{"formula": "Cu₄Zn₂Sn₂Se₇S", "sg": "P1", "case": "at 4.5 GPa", "xc": "DFT-r2SCAN", "longest center-to-vertex distance in the Zn coordination polyhedron [Å]": 2.435, "relative volume change [%]": -5.835}
{"formula": "Cu₂ZnSnSe₃Te", "sg": "Cm", "case": "+2.4% biaxial strain in the (001) plane", "xc": "DFT-r2SCAN", "longest center-to-vertex distance in the Zn coordination polyhedron [Å]": 2.658, "ε_⊥ (normal to the (001) plane) [%]": -2.950}
{"formula": "Zn3TeS2", "sg": "I212121", "case": "+1% biaxial strain in the (001) plane", "xc": "DFT-r2SCAN", "longest center-to-vertex distance in the Zn coordination polyhedron [Å]": 2.648, "ε_⊥ (normal to the (001) plane) [%]": -0.768}
{"formula": "Zn₂Sn₂As₃Sb", "sg": "C2", "case": "-2.4% biaxial strain in the (001) plane", "xc": "DFT-r2SCAN", "longest center-to-vertex distance in the Zn coordination polyhedron [Å]": 2.592, "ε_⊥ (normal to the (001) plane) [%]": 1.981}
{"formula": "copper zinc silicon sulfide", "sg": "Pc", "case": "-1% uniaxial strain along [100]", "xc": "DFT-r2SCAN", "longest center-to-vertex distance in the Zn coordination polyhedron [Å]": 2.340, "average lateral strain [%]": 0.253}
{"formula": "Sr₂Au₂ZnSi₅", "sg": "Amm2", "case": "+1% uniaxial strain along [100]", "xc": "DFT-r2SCAN", "longest center-to-vertex distance in the Zn coordination polyhedron [Å]": 2.617, "average lateral strain [%]": -0.310}
{"formula": "orthorhombic ZnGeN2", "sg": "Pna21", "case": "-1% uniaxial strain along [100]", "xc": "DFT-r2SCAN", "longest center-to-vertex distance in the Zn coordination polyhedron [Å]": 2.042, "average lateral strain [%]": 0.253}
{"formula": "TlInZnSiTe₄", "sg": "I222", "case": "+1.5% uniaxial strain along [100]", "xc": "DFT-HSE06", "longest center-to-vertex distance in the Zn coordination polyhedron [Å]": 2.704, "average lateral strain [%]": -0.367}
{"formula": "HgZn4Se4Te", "sg": "Imm2", "xc": "DFT-HSE06", "longest center-to-vertex distance in the Zn coordination polyhedron [Å]": 2.624}
{"formula": "ZnN6", "sg": "P21/c", "case": "-1% biaxial strain in the (001) plane", "xc": "r²SCAN+D3(BJ)", "longest center-to-vertex distance in the Zn coordination polyhedron [Å]": 2.034, "ε_⊥ (normal to the (001) plane) [%]": 1.116}
{"formula": "MgZn₂In₂Se₆", "sg": "P1", "case": "+1% biaxial strain in the (100) plane", "xc": "DFT-HSE06", "longest center-to-vertex distance in the Zn coordination polyhedron [Å]": 2.562, "ε_⊥ (normal to the (100) plane) [%]": -0.780}
{"formula": "Zn₂AlBiO₆", "sg": "R3", "case": "-2% biaxial strain in the (11-20) plane", "xc": "DFT-r2SCAN", "remark": "doubtful: the result may have an error that comes from the set-up or the analysis", "longest center-to-vertex distance in the Zn coordination polyhedron [Å]": 2.279}
{"formula": "BeZn4SeTe4", "sg": "Imm2", "xc": "DFT-r2SCAN", "longest center-to-vertex distance in the Zn coordination polyhedron [Å]": 2.630}
{"formula": "Zn3Se2Te", "sg": "Imm2", "case": "+3% biaxial strain in the (001) plane", "xc": "DFT-r2SCAN", "longest center-to-vertex distance in the Zn coordination polyhedron [Å]": 2.659, "ε_⊥ (normal to the (001) plane) [%]": -3.548}
{"formula": "Hg₃Zn₃Se₄Te₂", "sg": "Cm", "case": "at 0.5 GPa", "xc": "DFT-r2SCAN", "longest center-to-vertex distance in the Zn coordination polyhedron [Å]": 2.652, "relative volume change [%]": -0.935}
{"formula": "Cd₄Zn₂Se₂Te₃S", "sg": "P1", "case": "-1% biaxial strain in the (100) plane", "xc": "DFT-HSE06", "longest center-to-vertex distance in the Zn coordination polyhedron [Å]": 2.673, "ε_⊥ (normal to the (100) plane) [%]": 0.725}
{"formula": "Mg3Zn2O5", "sg": "Immm", "xc": "DFT-r2SCAN", "longest center-to-vertex distance in the Zn coordination polyhedron [Å]": 2.151}
{"formula": "CdMgZnSSe2", "sg": "Cc", "case": "-1.5% uniaxial strain along [010]", "xc": "DFT-r2SCAN", "longest center-to-vertex distance in the Zn coordination polyhedron [Å]": 2.472, "average lateral strain [%]": 0.496}
{"formula": "ZnHgS₂", "sg": "Pmn2₁", "case": "+1.5% biaxial strain in the (001) plane", "xc": "DFT-HSE06", "longest center-to-vertex distance in the Zn coordination polyhedron [Å]": 2.420}
{"formula": "Ca₂ZnNi₂", "sg": "Immm", "case": "+1.6% biaxial strain in the (100) plane", "xc": "DFT-r2SCAN", "longest center-to-vertex distance in the Zn coordination polyhedron [Å]": 2.455, "ε_⊥ (normal to the (100) plane) [%]": -1.425}
{"formula": "Mg₂CdZnSe₄", "sg": "Cm", "case": "+0.8% biaxial strain in the (001) plane", "xc": "DFT-r2SCAN", "longest center-to-vertex distance in the Zn coordination polyhedron [Å]": 2.525, "ε_⊥ (normal to the (001) plane) [%]": -0.888}
{"formula": "ZnBiI", "sg": "Cmcm", "case": "-1.6% uniaxial strain along [001]", "xc": "r²SCAN+D3(BJ)", "longest center-to-vertex distance in the Zn coordination polyhedron [Å]": 2.696, "average lateral strain [%]": 0.618}
{"formula": "HfScAu₈Zn₂", "sg": "P1̄", "case": "at 3 GPa", "xc": "DFT-r2SCAN", "longest center-to-vertex distance in the Zn coordination polyhedron [Å]": 3.305, "relative volume change [%]": -2.056}
{"formula": "SrMgZn₂F₈", "sg": "Cmmm", "case": "+0.8% biaxial strain in the (001) plane", "xc": "DFT-r2SCAN", "longest center-to-vertex distance in the Zn coordination polyhedron [Å]": 2.130, "ε_⊥ (normal to the (001) plane) [%]": -0.614}